First-principles data

## CMoNNb (P-3m1), 2 + 2 superlattice
PBEsol+DMFT results
largest persistent d-electron local moment in the paramagnet: 0.183 Bohr magnetons
largest instantaneous d-shell magnetic moment: 1.740 Bohr magnetons
quasiparticle mass renormalisation: 1.143